When trigonal MoO₆TaTi in P3̄1c is calculated with r2SCAN+U, the V/N is 11 Å³/atom.
When triclinic C₁₆H₁₆N₂O₃S in P1̄ is calculated with r2SCAN+rVV10, the occupation n_2p per C atom is 2.7, the normalized first moment of the occupied C 2p projected density of states about the VBM is -5.31 eV, the occupation n_1s per H atom is 0.7, the normalized first moment of the occupied H 1s projected density of states about the VBM is -6.04 eV, the occupation n_2p per O atom is 4.3 and the normalized first moment of the occupied O 2p projected density of states about the VBM is -4.50 eV.
We ran r2SCAN+rVV10 on orthorhombic Ba₂NpS₄ in Pbam and found that its average net Bader charge per Ba atom is 1.47 e, its average net Bader charge per Np atom is 2.07 e and its average net Bader charge per S atom is -1.25 e.
We ran r2SCAN+rVV10 on triclinic C₂₆H₂₂Ag₂F₁₄O₄S₂ in P1̄ and found that its bulk modulus is 14 GPa.
When tetragonal HfNi₆Sn in P4/mmm is calculated with r2SCAN meta-GGA, the ε2^inter(0.5 eV) is 13, the ε2^inter(0.75 eV) is 34, the ε2^inter(1 eV) is 74, the ε2^inter(1.25 eV) is 56, the ε2^inter(1.5 eV) is 42 and the ε2^inter(2 eV) is 25.
We ran r2SCAN meta-GGA on orthorhombic MnNbV in Amm2 and found that its net magnetic moment μ is 0.0 μ_B/atom.
We ran r2SCAN meta-GGA on cubic Au₄SbSr in F4̄3m and found that its Drude plasma frequency is 3.53 eV, its square root of the mean-square Fermi velocity is 5.49 ×10⁵ m/s and its ρ·λ is 22.0 ×10⁻¹⁶ Ω m².
When RbTaCl6 in C2/c is calculated with r2SCAN + spin-orbit coupling, the spin splitting ΔEVB is 0.00 meV, the valence-band spin-splitting strength αv is 0.00 eV Å, the conduction-electron spin splitting is 0.00 meV and the spin-splitting strength α in the conduction band is 0.00 eV Å.